According to DFT (r2SCAN), an In atom (bonded to 5 O; to 6 O without the defect; 2.42 Å from the defect) at an O vacancy holding two H (charge 0; as two H on metals; the missing O was bonded to 3 In and 1 Zn; nearest metals In at 2.1 Å, In at 2.3 Å, Zn at 2.3 Å, In at 2.4 Å and Zn at 2.9 Å) in InGaZnO4 in the amorphous phase (remark: not checked against measurements; a learned potential made the glass; includes a lasting rearrangement of the glass; with the core hole its sign may differ) has an initial-state In 1s binding energy relative to the average for indium in the defect-free film of 0.37 eV and an initial-state In 1s core-level binding energy shift relative to the same atom in the defect-free structure of 0.46 eV.